[r2SCAN+rVV10] α-cristobalite SiO2(101) surface with 4.9 single silanol groups per nm², band of the O-H stretch of OH bonded to Sn (3 modes per cell) at the reacting site before the step Sn-O-H* + HfCl4 → Sn-O-HfCl3* + HCl (earlier: SnCl4 binds at O-H and loses Cl as HCl, then H2O replaces the grafted group's Cl with OH, releasing HCl (three times)), 1.6 nm² supercell (remark: such values missed their lab check in r2SCAN+rVV10): harmonic band position averaged over modes with intensities as weights = 3785 cm-1, anharmonic frequency (Morse estimate) = 3600 cm-1, harmonic frequency with H replaced by D = 2755 cm-1